Calculated properties

When (NH₃OH)₂C₄O₄N₁₀·H₂O (space group P2₁, #4) is calculated with r2SCAN+rVV10, the density is 1.89 g cm⁻³, the E_hull (compound itself excluded from the hull) is 552 meV per atom and the crystal binding energy relative to isolated atoms is 4.10 eV/atom.
We ran r2SCAN+rVV10 on Ag2 F4 Zn1 (space group Pbam, #55) and found that its density is 6.61 g cm⁻³, its E_hull (compound itself excluded from the hull) is 1 meV per atom and its crystal binding energy relative to isolated atoms is 3.43 eV/atom.
When P1 Pr1 Pt3 (space group P4/nmm, #129) is calculated with DFT (r2SCAN), the density is 13.77 g cm⁻³, the E_hull (compound itself excluded from the hull) is -4 meV per atom and the density of states at the Fermi level is 0.41 per eV per atom.
When YTi4Co5 (space group P4/mmm) is calculated with DFT (r2SCAN), the density is 6.64 g cm⁻³, the E_hull (compound itself excluded from the hull) is 32 meV per atom, the crystal binding energy relative to isolated atoms is 4.97 eV/atom and the density of states at the Fermi level is 0.51 per eV per atom.
When C1 Ta1 V2 (space group C222₁, #20) is calculated with DFT (r2SCAN), the density is 9.55 g cm⁻³, the E_hull (compound itself excluded from the hull) is 87 meV per atom, the crystal binding energy relative to isolated atoms is 6.64 eV/atom and the density of states at the Fermi level is 0.54 per eV per atom.
We ran r2SCAN+rVV10 on Ru1 Si2 (space group Cmce, #64) and found that its density is 6.28 g cm⁻³, its E_hull (compound itself excluded from the hull) is -46 meV per atom and its crystal binding energy relative to isolated atoms is 6.01 eV/atom.
When Ge6 Os7 Zr4 (space group Im3̄m, #229) is calculated with DFT (r2SCAN), the density is 13.00 g cm⁻³, the E_hull (compound itself excluded from the hull) is -16 meV per atom, the crystal binding energy relative to isolated atoms is 6.54 eV/atom and the density of states at the Fermi level is 0.05 per eV per atom.
When Ba2MnO3 (space group C2/c) is calculated with r2SCAN+U, the density is 5.86 g cm⁻³ and the E_hull (compound itself excluded from the hull) is -20 meV per atom.